crystal & symmetry & case & experiment & theory & remark & surface energy [J/m2] \\
\hline
Al3 Sn1 & I4/mmm & (100)-oriented surface, 8.5 Å film & - & DFT (PBEsol) & - & 0.7 \\
zinc-blende CdTe & F$\bar{4}$3m & (110)-oriented surface, 9.4 Å film & - & Stillinger-Weber (force field) & - & 0.6 \\
wurtzite ZnTe & P63mc & (11-20) surface, 8.6 Å film & ZnTe (F-43m): surface energy = 0.56 J/m² ((110) face, fracture energy, fracture experiments) & PET-OMAD-S+D3(BJ) (machine-learned potential) & - & 0.5 \\
h-MgO & - & (10$\bar{1}$0)-oriented surface, 9.1 Å film & MgO (phase not stated): surface energy = 1.2 J/m² (single crystal, effective cleavage initiation energy, approximate mean, precracked and tested at 77 K, double-cantilever beam cleavage) & PET-OMAD-S (machine-learned potential) & - & 1.2 \\
cinnabar-type HgSe & P3121 & (10-10) surface, 9.8 Å film & - & DFT (PBEsol) & - & 0.3 \\
Cl6 Sn1 Tl2 & Fm$\bar{3}$m & (111)-oriented surface, 17.8 Å film & - & PET-MAD-S 1.6 (machine-learned potential) & - & 0.1 \\
Cu3Al & Pmmn & (100) surface, 6.4 Å film & - & PET-MAD-S 1.6 (machine-learned potential) & - & 1.6 \\
Ga1 N2 Sc1 & P3m1 & (11$\bar{2}$0)-oriented surface, 5.0 Å film & - & PW91 & doubtful: it includes the strain energy of another functional's geometry & 1.6 \\
Cd3 Mg1 O4 & Amm2 & (010)-oriented surface, 4.3 Å film & - & r²SCAN+D3(BJ) & doubtful: it includes the strain energy of another functional's geometry & 2.4 \\
Ge1 Ni1 Pd1 & Amm2 & (010)-oriented surface, 16.6 Å film & - & DFT (PBE) & - & 1.5 \\
cubic GaSb & - & (110)-oriented surface, 4.3 Å film & - & DFT-LDA & doubtful: it includes the strain energy of another functional's geometry & 0.6 \\
As1 Ga2 P1 & C2/m & (001)-oriented surface, 20.0 Å film & - & PET-OMat-S+D3(BJ) (machine-learned potential) & - & 1.0 \\
rutile SnO$_{2}$ & P4$_{2}$/mnm & (100)-oriented surface, 12.1 Å film & - & DFT-LDA & doubtful: it includes the strain energy of another functional's geometry & 1.5 \\
I1 In1 & Cmcm & (001)-oriented surface, 4.7 Å film & - & DFT (PBE) & doubtful: it includes the strain energy of another functional's geometry & 0.1 \\
B1 Cu1 S2 & I$\bar{4}$2d & (110)-oriented surface, 3.5 Å film & - & revTPSS & doubtful: it includes the strain energy of another functional's geometry & 0.1 \\
TlSe-type TlInTe$_{2}$ & - & (101)-oriented surface, 5.4 Å film & - & PET-OMat-S (machine-learned potential) & - & 0.1 \\
Mo1 N2 Ti3 & Imm2 & (100)-oriented surface, 6.2 Å film & - & SevenNet-l3i5 (machine-learned potential) & - & 1.7 \\
wurtzite GaP & P6$_{3}$mc & (10$\bar{1}$0)-oriented surface, 13.4 Å film & GaP (zinc-blende, F-43m): surface energy = 1.9 J/m² ((110) face) & SCAN & doubtful: it includes the strain energy of another functional's geometry & 0.8 \\
Au1 In2 Sb3 & Imm2 & (010)-oriented surface, 14.0 Å film & - & DFT (PBE) & doubtful: it includes the strain energy of another functional's geometry & 0.3 \\
AlB2-type TiB$_{2}$ & P6/mmm & (11$\bar{2}$0)-oriented surface, 9.1 Å film & - & DFT-LDA & doubtful: it includes the strain energy of another functional's geometry & 4.8 \\
rutile-type VF$_{2}$ & - & (001)-oriented surface, 8.2 Å film & - & DFT (PBE) & - & 1.0 \\
Hf1 Se4 Zr1 & R$\bar{3}$m & (11$\bar{2}$0)-oriented surface, 4.9 Å film & - & PET-OMat-S (machine-learned potential) & - & -0.2 \\
Ge1 Mg1 O3 & C2/m & (001)-oriented surface, 11.8 Å film & - & rigid-ion Morse (force field) & - & 1.1 \\
Cd3 S1 Se2 & Immm & (001)-oriented surface, 17.7 Å film & - & r2SCAN meta-GGA & - & 0.6 \\
hcp Mg & - & (0001)-oriented surface, 15.4 Å film & Mg (P63/mmc): mean surface energy = 0.79 J/m² & DFT (PBEsol) & - & 0.6 \\
As1 P1 & R3m & (11$\bar{2}$0)-oriented surface, 12.7 Å film & - & revTPSS & doubtful: it includes the strain energy of another functional's geometry & 0.5 \\
IrCo5 & Cmmm & (010) surface, 10.5 Å film & - & MACE-MPA-0 (machine-learned potential) & - & 2.7 \\
Ga1 Sb1 Zr2 & Amm2 & (010)-oriented surface, 7.7 Å film & - & PET-OMAD-S (machine-learned potential) & - & 1.7 \\
C1 Si2 & Imma & (110)-oriented surface, 3.8 Å film & - & PET-OMat-S (machine-learned potential) & - & 1.0 \\
Si4 Ti1 V1 & Amm2 & (010)-oriented surface, 3.5 Å film & - & DFT (PBE) & doubtful: it includes the strain energy of another functional's geometry & 2.1 \\
Ta1 W2 & P$\bar{3}$m1 & (10$\bar{1}$0)-oriented surface, 7.9 Å film & - & r2SCAN meta-GGA & doubtful: it includes the strain energy of another functional's geometry & 3.6 \\
β-LiAl & Fd$\bar{3}$m & (110)-oriented surface, 6.7 Å film & - & DFT (PBEsol) & - & 0.8 \\